When KAlSe₂ in C2/c is calculated with AM05, the formation energy is -1.1 eV per atom.

When AgCd₂BSe₄ in I-4 is calculated with r2SCAN, the formation energy is -0.4 eV per atom.

We ran r2SCAN on InSnSe₃ in P-1 (remark: doubtful: it includes the strain energy of another functional's geometry) and found that its formation energy is -0.5 eV per atom.

When MgSc₂Pd₄Sn in R-3m is calculated with PBEsol, the formation energy is -0.9 eV per atom.

When CsKSr₂STe₂ in Cm is calculated with BEEF-vdW, the formation energy is -1.5 eV per atom.

When PbCdSn₂Te₄ in Imma is calculated with PBEsol, the formation energy is -0.3 eV per atom.

We ran PBEsol on CrMnRuAs in F-43m (remark: doubtful) and found that its formation energy is -0.1 eV per atom.

When LaCoZn in P-62m is calculated with r2SCAN, the formation energy is -0.1 eV per atom.